At the GFN1-xTB (tight binding) level, tetragonal Al₆P₅As (space group P4̄m2) shows a bulk elastic modulus of 69 GPa. According to PBE+D3(BJ), rhombohedral LiBiO₂ (space group R3̄m) (remark: doubtful: the cell is unstable against strain in DFT) has a bulk elastic modulus of 74 GPa.